First-principles data

Crystal & Space group & Case & Method & Remark & Result \\
\hline
L12 Rh$_{3}$Ti & - & Pt incorporated on the Ti sublattice (Pt$_\text{Ti}$), 1 out of 8 & optB86b-vdW & doubtful: it includes the strain energy of another functional's geometry & substitutional energy 2.58 eV \\
Hf2Ti2S5Se3 & P3m1 & Lu substituting for Hf (site 1 of 2), 1 in 8 & rVV10 & - & substitutional energy 0.14 eV \\
gamma′-trinickel aluminide & - & neutral Al vacancy (V$_\text{Al}$), 32-atom supercell, Ni-rich conditions & r²SCAN & - & E$_{form}$ 1.95 eV \\
AlMgZnSbO6 & R3 & - & SevenNet-l3i5+D3(BJ) (machine-learned potential) & - & V/N 10.2 A^3/atom \\
RhPS & P213 & - & PBEsol & - & enthalpy of formation -0.83 eV per atom \\
Pb$_{4}$S$_{3}$Se$_{2}$Sn & Imm2, orthorhombic & Bi incorporated on the Pb sublattice (Bi$_\text{Pb}$) (site 4 of 4), 1 out of 12 & MS1 & doubtful: it includes the strain energy of another functional's geometry & substitutional energy 1.02 eV \\
(001)-oriented MoW$_{2}$ surface & Cmcm, orthorhombic & film thickness 4.5 Å & r²SCAN & - & surface formation energy 3.18 J/m^2 \\
stannite copper cadmium germanium selenide & I$\bar{4}$2m, tetragonal & Hf incorporated on the Cd sublattice (Hf$_\text{Cd}$), 1 out of 4 & r²SCAN+rVV10 & doubtful: the moment doesn't fit the electron count, so bands are partly filled on this k-mesh & calculated E$_{LUMO}$ − E$_{HOMO}$ 0.000 eV \\
(001)-oriented CuRu$_{6}$Ta$_{5}$ surface & Immm, orthorhombic & film thickness 13.1 Å & vdW-DF2 & - & work function 5.03 eV \\
(010)-oriented AlIn$_{4}$N$_{5}$ surface & Cm, monoclinic & film thickness 6.9 Å & HSE06 & - & calculated lowest direct band-gap energy E$_{dir}$ 1.615 eV \\
Cu$_{3}$RuZn$_{4}$ & P4/mmm, tetragonal & - & r²SCAN & - & unit-cell parameter a 3.936 angstrom; length of lattice vector c 6.554 angstrom \\
strontium diphosphate (Sr$_{2}$P$_{2}$O$_{7}$) & C2/m, monoclinic & - & PBEsol & - & ⟨ε$_{∞}$⟩ 2.727; directionally averaged long-wavelength refractive index 1.651 \\
GaIr$_{2}$SiY & P4/nmm, tetragonal & Sc incorporated on the Y sublattice (Sc$_\text{Y}$), 1 out of 8 & vdW-DF & - & N(E) within ~0.4 eV of E$_{F}$ 0.443 states/eV per atom \\
CoGeLaN & P4/nmm, tetragonal & - & MACE-MPA-0 (machine-learned potential) & - & V/N 15.9 A^3/atom \\
Ge$_{3}$Si & P$\bar{1}$, triclinic & - & PBEsol & doubtful: it relaxed to a cell whose proportions differ from the given one's by over 8% & calculated largest E$_{g}$ near the Fermi energy 0.346 eV; calculated E$_{LUMO}$ − E$_{HOMO}$ 0.346 eV \\
(110)-oriented MgRhScZn surface & F$\bar{4}$3m, cubic & film thickness 9.0 Å & r²SCAN & - & surface formation energy 1.25 J/m^2 \\
Ca6PdSb2 & P-62m & Sn substituting for Sb, 25% Sn & LDA & - & N(E) within ~0.4 eV of E$_{F}$ 0.660 states/eV per atom \\
silver thioarsenate (Ag$_{3}$AsS$_{4}$) & Pmn2$_{1}$, orthorhombic & (100) surface, film thickness 11.6 Å & MS0 & - & valence band maximum below the vacuum level 5.82 eV \\
Ge$_{2}$PV$_{6}$ & P31m, trigonal & neutral Ge vacancy (Vac$_\text{Ge}$), 27-atom supercell, referenced to the pure elements & MS0 & doubtful: it includes the strain energy of another functional's geometry & E$_{form}$ 2.34 eV \\
CdHgGeSiP4 & I-4 & - & HSE06 & - & enthalpy of formation -0.14 eV per atom \\
GaLa$_{2}$Rh$_{4}$Sn$_{3}$ & P$\bar{4}$m2, tetragonal & neutral Sn vacancy (V$_\text{Sn}$) (5-fold site), 30-atom host supercell & r²SCAN & - & mean outward relaxation of the nearest neighbours around the defect -0.585 angstrom; max. displacement of host atoms 1.646 angstrom \\
InPd$_{12}$Sb$_{3}$ & P4/mmm, tetragonal & neutral Pd-on-Sb antisite defect (Pd$_\text{Sb}$) (site 2 of 2), 32-atom host supercell & PBEsol & - & N(E) within ~0.4 eV of E$_{F}$ 0.533 states/eV per atom \\
MnNiSn & F-43m & (110) surface, 8.2 Å film & LDA & doubtful & spin polarization near the Fermi level 0.90 % \\
Hf$_{2}$S$_{7}$Se$_{3}$Zr$_{3}$ & Cm, monoclinic & freestanding sheet, 1L & r²SCAN+D3(BJ) & - & orientationally averaged effective hole mass (harmonic average) 0.245 m_0 \\